Computed values

Compound	Space group	Case	Functional	Remark	Result
CH3CCHC adsorbed on the Rh(111) surface	-	-	rev-vdW-DF2	-	minimum adsorbate–surface C–Rh distance 1.93 Å; largest C-C bond length inside the adsorbate 1.51 Å; intramolecular C–H bond length of the adsorbed species 1.10 Å
SiO2 in non-crystalline form	-	one HCl molecule, at one cell's limiting aperture, a ring window of 9 Si and 9 O atoms, centered 2.51 Å from the closest atom of the undeformed glass, nearest contact H–O 1.70 Å	r2SCAN+rVV10	a learned potential made the glass	length of the jump through the saddle point 3.7 Å; largest net host-atom displacement for the hop across the barrier 0.2 Å; barrier height of that single hop above the higher of its two minima, at coarser numerical settings 0.13 eV; ΔE‡ for that one hop from the deeper to the shallower site (coarser settings) 0.44 eV
copper	Fm-3m, no. 225	interstitial Cl	r²SCAN	-	Ω_rel (supercell size: 216 sites) 28.4 Å3; d_min(defect–Cu) 2.18 Å; Bader charge of the Cl defect atom -0.70 e
an adlayer of atomic Cl on Ni/Si-terminated NiSi(010) (axes b < a < c)	-	1.16 nm² cell	RPBE//rev-vdW-DF2	not checked against measurements	adsorbate formation energy averaged over the layer, 0.9 nm⁻², with the chemical potential set by Cl2(g) -1.88 eV; adsorbate formation energy averaged over the layer, 3.5 nm⁻², with the chemical potential set by Cl2(g) -1.86 eV; adsorbate formation energy averaged over the layer, 5.2 nm⁻², with the chemical potential set by Cl2(g) -1.77 eV; adsorbate formation energy averaged over the layer, 6.9 nm⁻², with the chemical potential set by Cl2(g) -1.61 eV; adsorbate formation energy averaged over the layer, 8.7 nm⁻², with the chemical potential set by Cl2(g) -1.42 eV; adsorbate formation energy averaged over the layer, 10.4 nm⁻², with the chemical potential set by Cl2(g) -1.20 eV
dissociative electron capture by gaseous CuCl(CO) to form atomic chlorine and Cu(CO)⁻ (a loose cluster of fragments)	-	-	PBE0-D3(BJ)//ωB97X-D3(BJ)	not checked against measurements; a ground state's spin is unsure	0 K thermochemical threshold energy 4.25 eV
substrate-free ZrO2 film 5 cation layers thick, cut parallel to the (101) plane of the tetragonal P42/nmc crystal	-	hkl in the 3.6 × 3.6 × 5.2 Å cell setting, 2 H2O/45 Å² adsorbed on each face	r2SCAN+rVV10	this method missed its lab check	γ_surf (mean of both faces, relative to the crystal and free H2O at 0 K) 0.4 J/m²; mean H2O uptake energy per molecule, relative to the adsorbate-free film (negative if downhill) -1.465 eV
gas-phase abstraction Al(CH3CH(CH3)O)(CH3)2 + CH3 → Al(CH3CH(CH2)O)(CH3)2 + CH4	-	-	ωB97M-V//ωB97X-D3(BJ)	-	Eckart κ(T) for the highest transition state at T = 100 °C 13; Eckart κ(T) for the highest transition state at T = 200 °C 4.4; Eckart κ(T) for the highest transition state at T = 300 °C 2.7; Eckart κ(T) for the highest transition state at T = 400 °C 2
CH3N(CH)CH2CH2N(CH3)CH3* → CH3N(C)CH2CH2N(CH3)CH3* + H* on Al/Ni-terminated NiAl(110)	-	-	r2SCAN+rVV10//rev-vdW-DF2	the same calculation in rev-vdW-DF2 missed its lab check	forward activation barrier from the adsorbed reactant 0.72 eV
gaseous TeO2	-	name: tellurium dioxide	ωB97M-V//ωB97X-D3(BJ)	-	AEA 2.31 eV
a free-standing (-111) film of 5 cation layers cut from monoclinic (P21/c) Hf0.5Zr0.5O2	-	Hf and Zr in alternate planes, with 2 × (O replaced by NH) on each face per 44 Å² cell	r2SCAN+rVV10	not checked against measurements; sensitive to the arrangement of H; the k-mesh can miss a band edge	electron affinity measured from the bulk EC to the mean of the two surface vacuum levels 1.83 eV
a Si dangling bond (backed by two Si and one Ge) near the interface of HfO2/SiO2 on Si0.75Ge0.25(001) strained to Si	-	0.5 Å into the Si0.75Ge0.25 from interface 1, the upper (001) face of Si0.75Ge0.25 against SiO2	HISS	one site in one model; the same calculation in HSE06 failed its lab check on Si and SiC	defect transition level (0/-1) above EV of Si0.75Ge0.25 0.90 eV
Ru(0001) (clean surface)	-	reaction Ru(EtCp)2 → C14H17Ru* + H* (by C-H scission; Ru(EtCp)2 = bis(ethylcyclopentadienyl)ruthenium) at a full inhibitor layer of thiophene (bound by thiophene → C4H4S*; 2.5 per nm²), less one molecule per cell,, 10 Pa gas pressure, 1.57 nm² cell	transition-state theory on r2SCAN+rVV10	not checked against measurements; an unconfirmed saddle; assumes that the H is carried off; with estimated vibrations	log10 of the net turnover frequency in s⁻¹ at 150 °C, neglecting competing reactions 4.2; log10 of the net turnover frequency in s⁻¹ at 250 °C, neglecting competing reactions 4.1; log10 of the net turnover frequency in s⁻¹ at 350 °C, neglecting competing reactions 3.8
gaseous SO2F⁻	-	singlet, anion of: fluorodioxosulfur	ωB97X-D3(BJ)	-	S Hirshfeld charge 0.20 e; per-atom O Hirshfeld charge -0.45 e; F Hirshfeld charge -0.30 e
Sb + Lu system (two neutral atoms in free space)	-	in the lowest electronic state located	scalar-relativistic r2SCAN	-	highest occupied molecular orbital (HOMO) energy at r = 1.5 Å -4.43 eV; highest occupied molecular orbital (HOMO) energy at r = 1.6 Å -4.45 eV; highest occupied molecular orbital (HOMO) energy at r = 1.8 Å -4.55 eV; highest occupied molecular orbital (HOMO) energy at r = 2 Å -4.73 eV; highest occupied molecular orbital (HOMO) energy at r = 2.2 Å -4.82 eV; highest occupied molecular orbital (HOMO) energy at r = 2.4 Å -4.46 eV
amorphous phase of In-Ga-Zn-O with 5:1:3 cation stoichiometry	-	O atom (bonded to 2 In, 1 Ga and 1 Zn; 3.03 Å from the defect) at an O vacancy (charge 0; the missing O was bonded to 2 In, 1 Ga and 1 Zn; nearest metals Ga at 1.7 Å, Zn at 1.7 Å, In at 2.5 Å, In at 3.0 Å and Ga at 3.5 Å)	r²SCAN	such values missed their lab check; a learned potential made the glass	¹⁷O C_Q 1.82 MHz; EFG asymmetry parameter η 0.57
monoclinic (P21/c) Hf0.5Zr0.5O2	-	clamped to the polar phase's (111) plane at -1% biaxial strain, in its own lowest orientation, one quasi-random Hf16Zr16O64 cell	DFT-LDA	not checked against measurements; the monoclinic phase is strongly distorted	relative energy (polar Pca2_1 film = 0) 41.0 meV per formula unit